First-principles data

Task: estimate the r²SCAN result for an O atom (bonded to 1 Ga and 3 Zn; 3.05 Å from the defect) at an O vacancy holding two H (charge 0; as two H on metals; the missing O was bonded to 1 In and 2 Ga; nearest metals Ga at 1.6 Å, In at 2.2 Å, Ga at 2.5 Å, Zn at 2.9 Å and Ga at 3.6 Å) in low-density a-InGaZnO4 (ρ = 5.53 g/cm³) (remark: not checked against measurements; a learned potential made the glass; with the core hole its sign may differ).
Answer: initial-state O 1s core-level binding energy shift relative to the O average in the defect-free film 1.07 eV and ΔE_B(O 1s, initial state) with respect to the same site in the defect-free cell -0.10 eV